Calculated properties

- gas-phase dissociative electron attachment e⁻ + Ti(OMe)3(SMe) → Ti(OMe)3 + SMe⁻: r2SCAN-D4//ωB97X-D3(BJ) (remark: not checked against measurements) reaction threshold energy from thermochemistry at 0 K 1.35 eV
- ion-pair production in the gas phase (e + As(NH2)3 → As(NH2)2⁺ + NH2⁻ + e): B2GP-PLYP-D3(BJ)//ωB97X-D3(BJ) (remark: not checked against measurements) reaction threshold energy from thermochemistry at 0 K 8.62 eV
- gas-phase ion-pair formation e⁻ + VEtCl3 → VEtCl2⁺ + Cl⁻ + e⁻: B2GP-PLYP-D3(BJ)//ωB97X-D3(BJ) (remark: not checked against measurements; spin-contaminated) reaction threshold energy from thermochemistry at 0 K 8.04 eV
- gas-phase dissociative ionization e⁻ + Ru(CO)3(PMe3) → Ru(CO)3⁺ + PMe3 + 2 e⁻: PBE0-D3(BJ)//ωB97X-D3(BJ) (remark: not checked against measurements) reaction threshold energy from thermochemistry at 0 K 9.70 eV
- the gas-phase dissociative electron attachment e⁻ + TaCl(NMe2) → TaCl⁻ + NMe2: r2SCAN-D4//ωB97X-D3(BJ) (remark: not checked against measurements; a ground state's spin is unsure) reaction threshold energy from thermochemistry at 0 K 3.18 eV
- gas-phase dissociative ionization e⁻ + ZrCl(OMe) → ZrCl + OCH3⁺ (rearranged) + 2 e⁻: PBE0-D3(BJ)//ωB97X-D3(BJ) (remark: not checked against measurements; a ground state's spin is unsure) reaction threshold energy from thermochemistry at 0 K 12.38 eV
- the gas-phase dissociative electron attachment e⁻ + ZnH(OMe) → Zn(OMe)⁻ + H: r2SCAN-D4//ωB97X-D3(BJ) (remark: not checked against measurements) reaction threshold energy from thermochemistry at 0 K 1.77 eV
- gas-phase dissociative electron attachment e⁻ + HiPr-fmd → iPr-fmd⁻ + H, parent molecule: N,N'-diisopropylformamidine: PBE0-D3(BJ)//ωB97X-D3(BJ) (remark: not checked against measurements) reaction threshold energy from thermochemistry at 0 K 2.09 eV
- the gas-phase dissociative electron attachment e⁻ + SiCpH → SiCp + H⁻: r2SCAN-D4//ωB97X-D3(BJ) (remark: not checked against measurements) reaction threshold energy from thermochemistry at 0 K 2.29 eV
- gas-phase EI fragmentation MnO3 + e⁻ → [MnO2]⁺ + O + 2e⁻: CCSD(T)//ωB97X-D3(BJ) (remark: not checked against measurements; some of this molecule's thresholds have a large triples correction; spin-contaminated; a ground state's spin is unsure) reaction threshold energy from thermochemistry at 0 K 14.14 eV
- the gas-phase dissociative electron attachment e⁻ + AlH2Ph → AlHPh⁻ + H: r2SCAN-D4//ωB97X-D3(BJ) (remark: not checked against measurements) reaction threshold energy from thermochemistry at 0 K 2.41 eV
- reaction MoO2FCl(g) + e⁻ → MoO2Cl⁺(g) + F⁻(g) + e⁻: CCSD(T)//ωB97X-D3(BJ) (remark: not checked against measurements; some of this molecule's thresholds have a large triples correction) reaction threshold energy from thermochemistry at 0 K 11.49 eV
- I-loss channel forming Ir(CO)2⁻ in DEA to gaseous IrI(CO)2: B2GP-PLYP-D3(BJ)//ωB97X-D3(BJ) (remark: not checked against measurements) reaction threshold energy from thermochemistry at 0 K 0.58 eV
- gas-phase dissociative electron attachment e⁻ + Zn(NHMe)2 → Zn(NHMe)⁻ + NHMe: B2GP-PLYP-D3(BJ)//ωB97X-D3(BJ) (remark: not checked against measurements) reaction threshold energy from thermochemistry at 0 K 2.05 eV
- gas-phase dissociative electron attachment e⁻ + SnMe3(SiH3) → SnMe3 + SiH3⁻: PBE0-D3(BJ)//ωB97X-D3(BJ) (remark: not checked against measurements) reaction threshold energy from thermochemistry at 0 K 1.50 eV
- gas-phase dissociative ionization e⁻ + HfCpCl2 → HfCl2⁺ + Cp + 2 e⁻: ωB97M-V//ωB97X-D3(BJ) (remark: not checked against measurements) reaction threshold energy from thermochemistry at 0 K 12.21 eV
- the gas-phase dissociative electron attachment e⁻ + ZrEtCl → ZrCl + C2H5⁻: CCSD(T)//ωB97X-D3(BJ) (remark: not checked against measurements; a ground state's spin is unsure) reaction threshold energy from thermochemistry at 0 K 3.30 eV
- gas-phase dissociative electron attachment e⁻ + Rh(allyl)2 → Rh(allyl) + allyl⁻: r2SCAN-D4//ωB97X-D3(BJ) (remark: not checked against measurements) reaction threshold energy from thermochemistry at 0 K 2.30 eV
- the gas-phase dissociative ionization e⁻ + SiMe2(OSiMe3)2 → (CH3)3SiOSi(CH3)2OSi(CH2)(CH3)2⁺ (rearranged) + H + 2 e⁻, parent molecule: octamethyltrisiloxane: B2GP-PLYP-D3(BJ)//ωB97X-D3(BJ) (remark: not checked against measurements) reaction threshold energy from thermochemistry at 0 K 10.05 eV
- gas-phase dissociative electron attachment e⁻ + GaBr3(OMe2) → GaBr2(OMe2) + Br⁻: PBE0-D3(BJ)//ωB97X-D3(BJ) (remark: not checked against measurements) reaction threshold energy from thermochemistry at 0 K 0.46 eV
- F⁺ fragment ion production via e⁻ + CFClBr2 → CClBr2 + F⁺ + 2e⁻ in the gas phase: PBE0-D3(BJ)//ωB97X-D3(BJ) reaction threshold energy from thermochemistry at 0 K 21.72 eV
- gas-phase dissociative attachment (e + V(CF3)Cl3 → CF3⁻ + VCl3): ωB97M-V//ωB97X-D3(BJ) (remark: not checked against measurements) reaction threshold energy from thermochemistry at 0 K -0.33 eV
- F⁺ fragment ion production via e⁻ + WHF2 → WHF + F⁺ + 2e⁻ in the gas phase: ωB97M-V//ωB97X-D3(BJ) (remark: not checked against measurements; a ground state's spin is unsure) reaction threshold energy from thermochemistry at 0 K 23.32 eV
- gas-phase dissociative ionization e⁻ + SiH3(CH2Ph) → SiH2(CH2Ph)⁺ (rearranged) + H + 2 e⁻: CCSD(T)//ωB97X-D3(BJ) (remark: not checked against measurements) reaction threshold energy from thermochemistry at 0 K 10.34 eV